Computed values

r²SCAN predicts that a neutral Si-on-Ti antisite in TiHfSi₂O₈ (space group Immm) (48 atoms per supercell) has a mean radial shift ⟨Δr⟩ of the defect's first neighbours (negative if inward) of -0.117 Å and a maximum atomic displacement in the host lattice of 0.119 Å.
r²SCAN gives a neutral Sc-on-Ge antisite in Zn₂ScGe (space group P4/mmm) (32 atoms per supercell) a mean radial shift ⟨Δr⟩ of the defect's first neighbours (negative if inward) of 0.012 Å and a maximum atomic displacement in the host lattice of 0.107 Å.
r²SCAN gives the neutral Mg vacancy in AlAu₄Sc₂Mg (space group R3̄m) (32 atoms per supercell) a mean radial shift ⟨Δr⟩ of the defect's first neighbours (negative if inward) of 0.041 Å and a maximum atomic displacement in the host lattice of 0.073 Å.
GGA-PBEsol predicts that a neutral Pd vacancy (site 2 of 2) in Ti4VPd3 (space group P4/mmm) (32-atom cell) has a mean radial shift ⟨Δr⟩ of the defect's first neighbours (negative if inward) of -0.033 Å and a maximum atomic displacement in the host lattice of 0.120 Å.
r²SCAN gives the neutral Hf vacancy (site 3 of 3) in VZr₂Hf₃N₆ (space group P4mm) (48 atoms per supercell) (remark: not the ground state) a mean radial shift ⟨Δr⟩ of the defect's first neighbours (negative if inward) of 0.094 Å and a maximum atomic displacement in the host lattice of 0.164 Å.
r²SCAN predicts that the neutral Ta vacancy (site 2 of 2) in NbTaC₂ (space group P1̄) (32 atoms per supercell) has a mean radial shift ⟨Δr⟩ of the defect's first neighbours (negative if inward) of 0.054 Å and a maximum atomic displacement in the host lattice of 0.108 Å.
r²SCAN predicts that a neutral Zn-on-Sc antisite (13-fold site) in ZnSc₂Y (space group P4mm) (32 atoms per supercell) has a mean radial shift ⟨Δr⟩ of the defect's first neighbours (negative if inward) of -0.028 Å and a maximum atomic displacement in the host lattice of 0.184 Å.
r²SCAN gives the neutral In vacancy in In₂RhMg₆ (space group P31m) (54 atoms per supercell) a mean radial shift ⟨Δr⟩ of the defect's first neighbours (negative if inward) of -0.017 Å and a maximum atomic displacement in the host lattice of 0.176 Å.
r²SCAN gives a neutral Y-on-In antisite (site 2 of 2) in In₂YCsCl₆ (space group R3) (30 atoms per supercell) a mean radial shift ⟨Δr⟩ of the defect's first neighbours (negative if inward) of -0.360 Å and a maximum atomic displacement in the host lattice of 0.729 Å.
r²SCAN gives the neutral Ba vacancy (12-fold site) in BaBr₂F₈ (space group I4̄) (44 atoms per supercell) a mean radial shift ⟨Δr⟩ of the defect's first neighbours (negative if inward) of 0.302 Å and a maximum atomic displacement in the host lattice of 0.502 Å.
GGA-PBEsol gives a neutral As vacancy (site 1 of 2) in Co2As2O7 (space group P1) (33-atom cell) (remark: not the ground state) a mean radial shift ⟨Δr⟩ of the defect's first neighbours (negative if inward) of 0.091 Å and a maximum atomic displacement in the host lattice of 0.873 Å.
r²SCAN gives the neutral Te vacancy (site 1 of 2) in SnLa₈Sb₃Te₄ (space group R3̄m) (32 atoms per supercell) a mean radial shift ⟨Δr⟩ of the defect's first neighbours (negative if inward) of -0.010 Å and a maximum atomic displacement in the host lattice of 0.053 Å.